Calculated properties

According to ωB97M-V//ωB97X-D3(BJ), gaseous InMe(NMe2) (name: (dimethylamido)(methyl)indium) has an In 5p component of the MO emptied upon vertical ionization of 34 %, an In 5s component of the MO emptied upon vertical ionization of 31 %, a C 2p component of the MO emptied upon vertical ionization of 17 %, a N 2p component of the MO emptied upon vertical ionization of 5 %, a portion of the vertically ionised orbital falling outside the shells occupied in the free atoms of 6 % and an RMS radius of the orbital vacated by vertical ionization of 1.9 Å.